Calculations on trigonal CaSnSeO6 (P312, No. 149) with GGA-PBEsol (remark: doubtful: two programs disagree under PBEsol) yield a birefringence (extraordinary less ordinary index) of -0.201.
With GGA-PBEsol, we obtain for trigonal K3InNb2O8 (P-3m1, No. 164) (remark: doubtful) a birefringence (extraordinary less ordinary index) of 0.036.
With GGA-PBEsol, we obtain for PdIn2F6 (Fm-3m) a birefringence (extraordinary less ordinary index) of 0.000 and a lowest optical phonon at the zone centre (negative if imaginary) of 16.62 cm⁻¹.
With r²SCAN, we obtain for tetragonal YScO2S (P4mm, No. 99) a birefringence (extraordinary less ordinary index) of -0.018.
Calculations on BaSrCl4 (P4/mmm) (1 + 1 superlattice) with GGA-PBEsol yield a birefringence (extraordinary less ordinary index) of 0.005.
With r²SCAN, we obtain for rhombohedral MgCdO2 (R-3m, No. 166) (remark: doubtful: two programs disagree under PBEsol) a birefringence (extraordinary less ordinary index) of 0.035.
With GGA-PBEsol, we obtain for zinc-blende CdS (F-43m) a birefringence (extraordinary less ordinary index) of 0.000. Experimentally, CdS (P63mc) has a size of the birefringence of 0.014 (single crystal, at 550 nm).
Calculations on Be4ZnSe5 (R3m) with GGA-PBEsol yield a birefringence (extraordinary less ordinary index) of 0.019.
With GGA-PBEsol, we obtain for rhombohedral Sc2InAlN4 (R3m, No. 160) (remark: doubtful: two programs disagree under PBEsol) a birefringence (extraordinary less ordinary index) of -0.040.
With r²SCAN, we obtain for rhombohedral Ba2MgAlBO6 (R3m, No. 160) (remark: doubtful: two programs disagree under PBEsol) a birefringence (extraordinary less ordinary index) of -0.043.
With GGA-PBEsol, we obtain for rhombohedral Pb2HfZrO6 (R3, No. 146) (remark: doubtful) a birefringence (extraordinary less ordinary index) of -0.106.
With r²SCAN, we obtain for hexagonal CsAcO2 (P63/mmc, No. 194) (remark: doubtful: two programs disagree under PBEsol) a birefringence (extraordinary less ordinary index) of -0.064.